DFT results

We ran hybrid DFT (HSE06) on monoclinic AlCuSSe(010) surface (Cc) (slab thickness = 7.6 Å) and found that its calculated lowest direct band-gap energy E_dir is 2.985 eV.
We ran DFT (r2SCAN) on monoclinic N3NbTiZr(010) surface (C2/c) (slab thickness = 14.0 Å) and found that its mean density of states in a window of roughly ±0.2 eV centred on EF is 0.399 states/eV per atom.
When monoclinic Al2As4Ga5Sb3 (Cm) is calculated with optB88-vdW, the calculated gap between the highest occupied and lowest unoccupied levels is 0.000 eV.
We ran DFT (r2SCAN) on Zr2Pd2Ag2InAl (P-4m2) and found that its mean density of states in a window of roughly ±0.4 eV centred on EF is 0.399 states/eV per atom.